Simulation summary

* TiN (100), bare, reaction MoCl5 → MoCl4* + Cl* at a full inhibitor layer of benzotriazole (bound by benzotriazole → C6H4N3* + ½ H2; 5.0 per nm²), less one molecule per cell,, 1.78 nm² cell: optB88-vdW//r2SCAN+rVV10 (remark: not checked against measurements) ΔE_rxn (separated reactants → adsorbed products) -1.14 eV
* a-SiO2 with an OH site density of 4.1 sites/nm², reaction [C2H3O2]* + Hf(MeCp)2Me2 → Me* + [C2H3O2]Hf(MeCp)2Me (Hf(MeCp)2Me2 = dimethylbis(methylcyclopentadienyl)hafnium) at a full inhibitor layer of acetic acid (bound by AcOH + OH* → C2H3O2* + H2O; 3.4 per nm²), 1.45 nm² cell: r2SCAN+rVV10 (remark: not checked against measurements; one patch of a glass that a learned potential made; the separated products may be too high; the slab has a lower form) reaction energy from the separated reactants to the separated products -0.32 eV
* CCHCH2CO* → CCHCHCO* + H* on Ru(0001): optB88-vdW//rev-vdW-DF2 (remark: not checked against measurements) reaction energy E_rxn, non-interacting separate adsorbates -0.35 eV
* reaction MoCp(CO)(NO)* → MoCp(NO)* + CO* on Mo(110): rev-vdW-DF2 (remark: this method puts whole depositions too far uphill) reaction energy E_rxn, non-interacting separate adsorbates 0.85 eV
* reaction CO* → C* + O* on N-terminated ε-TaN(10-11): RPBE//rev-vdW-DF2 (remark: not checked against measurements) reaction energy E_rxn, non-interacting separate adsorbates -1.41 eV
* *CCH2CHC + *O → *CCHCHC + *OH on Ir(111): r2SCAN+rVV10//rev-vdW-DF2 (remark: not checked against measurements) reaction energy E_rxn, non-interacting separate adsorbates 0.06 eV
* bond-breaking step that turns adsorbed CH3CCHCCH2 into adsorbed CH2CCHCCH2 plus hydrogen adatom on Ni/Si-terminated NiSi(111): optB88-vdW//rev-vdW-DF2 (remark: not checked against measurements) reaction energy E_rxn, non-interacting separate adsorbates -0.03 eV
* the reaction Sc(C2H4)Cl2* → ScCl2* + C2H4* on Al/Sc-terminated Al3Sc(111): optB88-vdW//rev-vdW-DF2 (remark: this method puts whole depositions too far uphill) reaction energy E_rxn, non-interacting separate adsorbates -0.06 eV
* SiH3N(CH3)2(ads) → N(CH3)2(ads) + SiH3(ads) on RhSi(011) with Si termination, MnP structure type, axes b < a < c: RPBE//rev-vdW-DF2 (remark: not checked against measurements) reaction energy E_rxn, non-interacting separate adsorbates -0.37 eV
* clean Cu(111), reaction RuO4 → RuO3* + O* at a full inhibitor layer of trichloro(propyl)silane (bound by Si(nPr)Cl3 → SiC3H7Cl2* + Cl*; 2.0 per nm²), 1.48 nm² cell: rev-vdW-DF2//r2SCAN+rVV10 (remark: not checked against measurements; the inhibitors move aside, over an unknown barrier) ΔE_rxn (separated reactants → adsorbed products) -2.99 eV
* CH3C(CH2)(CH3)N ligand transfer from adsorbed W(CH3C(CH2)(CH3)N)((CH3)3CN) to the W(110) surface leaving adsorbed W((CH3)3CN): optB88-vdW//rev-vdW-DF2 (remark: this method puts whole depositions too far uphill; a ligand is bound by another atom than usual; a bond is so stretched that an adsorbate may be little more than its pieces) reaction energy E_rxn, non-interacting separate adsorbates -0.17 eV
* dissociation of adsorbed COOH into CO2* and H* on Si-terminated CoSi2(111): rev-vdW-DF2 (remark: not checked against measurements) reaction energy E_rxn, non-interacting separate adsorbates -0.33 eV
* conversion of surface-bound Al(CH3)3Cl and Rh(PF3)2 into surface-bound Rh(CH3)(PF3)2 and Al(CH3)2Cl on Rh(111): RPBE//rev-vdW-DF2 (remark: this method puts whole depositions too far uphill; a pose with a barely broken bond is lower) reaction energy E_rxn, non-interacting separate adsorbates -0.65 eV
* the reaction Cu(CF3C(O)CC(CF3)O)(cod)* → Cu(cod)* + CF3C(O)CC(CF3)O* on Al-terminated θ-CuAl2(001), cod: 1,5-cyclooctadiene: rev-vdW-DF2 (remark: this method puts whole depositions too far uphill) reaction energy E_rxn, non-interacting separate adsorbates -0.66 eV
* Si(100)-(2×1), with one H on each dimer atom, etch step F2(g) → F (on a further Si and a further Si) + F (on the site's own Si), with the surface's Si-Si and Si-Ge parted (the first reaction of F2 near the Si-Ge back bond of (*Ge)2(*GeH)SiH; Ge in place of three of the site's Si neighbours), 1.18 nm² cell: r2SCAN+rVV10 (remark: not checked against measurements) reaction energy from the separated reactants to the product -5.80 eV
* reaction RuCl4* + AlH2* → AlH2Cl* + RuCl3* on the Al-terminated RuAl(100) surface: rev-vdW-DF2 (remark: this method puts whole depositions too far uphill; a bond is so stretched that an adsorbate may be little more than its pieces) reaction energy E_rxn, non-interacting separate adsorbates -0.42 eV
* β-Ga2O3(010), hydroxylated, terminal OH 5.8 nm⁻², bridging OH 5.8 nm⁻², reaction O-GaMe2* → O-Ga(CH2)* + CH4 (hydrogen transfer between ligands; following O-H* + GaMe3 → O-GaMe2* + CH4; the grafted Ga is bonded to one O and one OH of the surface), 1.37 nm² cell: RPBE//r2SCAN+rVV10 (remark: not checked against measurements; other bonds change too) ΔE to the non-interacting products (reaction energy) -0.32 eV, reaction energy, final state = products on the surface before desorption -0.27 eV, E_des (product) -0.06 eV
* surface reaction SiH3N(CH3)2_ads → N(CH3)2_ads + SiH3_ads on tetragonal MoSi2(112), Si termination: RPBE//rev-vdW-DF2 (remark: not checked against measurements) reaction energy E_rxn, non-interacting separate adsorbates -0.90 eV
* TiCl4* ⟶ TiCl3* + Cl* at the Al-terminated (110) facet of γ-phase TiAl: optB88-vdW//rev-vdW-DF2 (remark: this method puts whole depositions too far uphill) reaction energy E_rxn, non-interacting separate adsorbates 0.48 eV
* otherwise clean GaAs(001)-β2(2×4) surface, reaction PH2* → PH* + H* (decomposition of an adsorbed fragment; the group's H moves to a surface As atom that is three or more bonds from its site, and its P atom bonds to a surface Ga atom that is two bonds from its site) at a threefold atom at the trench's edge and the dimer atom that it bears (Ga-PH2 and As-H), 2.55 nm² cell: rev-vdW-DF2//r2SCAN+rVV10 (remark: not checked against measurements) reaction energy (negative = exothermic) 0.84 eV
* boron-doped amorphous silica (4 B per 15 Si, Si30B8O72 supercell), reaction B-O + HF → B-F + H-O of one molecule with one B-O bond, at one 1.37 Å bond picked for a low transition state, with the attacked B bonded to 3 O, and the leaving O to 1 B and 1 Si at an angle of 125° to the bond: r2SCAN on r2SCAN+rVV10 geometries (remark: the same calculation in r2SCAN+rVV10 missed its lab check on reaction energies; the glass is a bond-switching model; the attacked bond doesn't fully break) product-state energy with the free molecule plus empty glass as the zero of energy (negative = more stable) -0.34 eV
* the reaction cyclo[CH2CH2CHCHCH]* → CpH* + H* on Si-terminated NbSi2(10-12): optB88-vdW//rev-vdW-DF2 (remark: not checked against measurements) reaction energy E_rxn, non-interacting separate adsorbates 0.08 eV
* Pt(111) with 5.6×10¹⁴ Cl/cm² on its terrace, etch step *PtCl3 + *Cl → PtCl4(g) (the Pt is an adatom, and takes Cl from the terrace), 1.07 nm² cell: RPBE//r2SCAN+rVV10 (remark: not checked against measurements; its electronic state is in doubt; the open-shell product is less sure) ΔEr for forming the separated products 1.73 eV, reaction energy of the product desorption step 1.31 eV, desorption energy of the gaseous product from its lowest adsorbed form found 1.36 eV
* dissociation of adsorbed CH2CHC into CHCHC* and H* on Si-terminated TaSi2(10-12): optB88-vdW//rev-vdW-DF2 (remark: not checked against measurements; the surface itself rearranges) reaction energy E_rxn, non-interacting separate adsorbates -0.35 eV